formula  symmetry  theory  enthalpy of mixing ΔH_mix with respect to pure Fm-3m iridium and Fm-3m copper [meV per atom]  Poisson's ratio (Voigt–Reuss–Hill average)  polycrystalline longitudinal sound velocity [km/s]  vt (polycrystal) [km/s]  θD^el [K]
Cu3Ir  Pm-3m  PBEsol  128.0  0.361  4.822  2.246  327.9